Computed values

Within r²SCAN+rVV10, F1 O1 Rb3 (C2/c, monoclinic) is found to have a number of 4p electrons per rubidium atom in filled states of 6.0, a barycentre of the filled part of the Rb 4p band referenced to the valence band edge Ev of -10.99 eV, a number of 2p electrons per oxygen atom in filled states of 5.4, a barycentre of the filled part of the O 2p band referenced to the valence band edge Ev of -0.23 eV, a number of 2p electrons per fluorine atom in filled states of 5.8 and a barycentre of the filled part of the F 2p band referenced to the valence band edge Ev of -4.06 eV.
Within r²SCAN+rVV10, Bi1 Co1 La1 Sn2 (P4/mmm, tetragonal) is found to have a σ_abs/V for a small spherical nanoparticle in water at λ = 400–700 nm of 12 μm²/μm³ and a σ_abs/V for a small spherical nanoparticle in water at λ = 700–1350 nm of 3.9 μm²/μm³.
Within r²SCAN, Ni1 Pt1 Sn2 Zr2 (Pm, monoclinic) is found to have a number of 5s electrons per tin atom in filled states of 1.4, a barycentre of the filled part of the Sn 5s band referenced to the valence band edge Ev of -7.70 eV, a number of 5p electrons per tin atom in filled states of 3.1 and a barycentre of the filled part of the Sn 5p band referenced to the valence band edge Ev of -2.59 eV.
La6Sn3N2 (I4/mmm) was studied in r²SCAN, where its plasma frequency equals 0.89 eV, its Fermi-surface rms average of vF equals 2.66 ×10⁵ m/s, its ρλ equals 177 ×10⁻¹⁶ Ω m², its lowest plasma frequency ωp equals 0.60 eV, its Drude plasma energy (maximum over directions) equals 1.00 eV and its resistivity × MFP along the best axis equals 145 ×10⁻¹⁶ Ω m².